Calculated properties

- adsorbate-free Pt(111), one impact of a neutral 6.8 eV Xe atom, target at 0 K, bombarded at 45° to the normal, line of incidence 1.53 and 1.54 Å from two Pt atoms in the top surface plane, depth zero at the highest host atom, negative on the vacuum side: r2SCAN molecular dynamics (remark: one trajectory, not a mean) gain in potential energy (at 393.9 fs) 0.91 eV
- Si(100)-2×1 fully covered by Cl-Si-Si-Cl dimers, recoil ejection of Cl from the surface, kick 50° from the outward normal at a random open azimuth to the Cl atom, which has 1 Cl-Si bond to the surface and is outermost, 1.18 nm² cell at 0 K, one trajectory after a recoil of 5.899 eV: r2SCAN molecular dynamics gain in potential energy (at 193.04 fs) 4.35 eV
- adsorbate-free W(100), one impact of a neutral 8 eV He atom, normally incident, aimed 1.36 Å from a top-layer W atom and 1.23 Å from one 1.5 Å deep, substrate temperature 0 K, depths relative to the highest substrate atom, negative above it: r2SCAN molecular dynamics (remark: one trajectory, not a mean) gain in potential energy (at 25.4 fs) 6.79 eV, gain in potential energy (at 31 fs) 6.40 eV, gain in potential energy (at 38.9 fs) 2.00 eV, gain in potential energy (at 46.7 fs) 0.67 eV, gain in potential energy (at 50.3 fs) 0.49 eV, gain in potential energy (at 57.5 fs) 0.51 eV
- bare monoclinic HfO2(-111), one impact of a neutral 15 eV Ar atom, incident along the normal, aimed at a point 0.1 Å from the middle of the widest gap between the top atoms, on a line that passes 0.30 Å from O 2.0 Å below the top and 1.78 Å from Hf 1.5 Å below the top, slab at 0 K, depths below the host's highest atom, negative above it: r2SCAN molecular dynamics (remark: one trajectory, not a mean) gain in potential energy (at 50.9 fs) 12.08 eV, gain in potential energy (at 69.4 fs) 6.70 eV, gain in potential energy (at 82 fs) 6.14 eV, gain in potential energy (at 93.4 fs) 5.65 eV, gain in potential energy (at 104.3 fs) 5.47 eV, gain in potential energy (at 115.1 fs) 4.78 eV